Calculated properties

[r²SCAN + spin-orbit coupling] CeNbN3 in P2_1/m: valence spin splitting = 0.00 meV, valence spin splitting coefficient α = 0.00 eV Å, conduction spin splitting = 0.00 meV, conduction spin splitting coefficient α = 0.00 eV Å
[r²SCAN + spin-orbit coupling] KPI4 in C2: valence spin splitting = 26 meV, valence spin splitting coefficient α = 0.14 eV Å, conduction spin splitting = 6 meV, conduction spin splitting coefficient α = 0.16 eV Å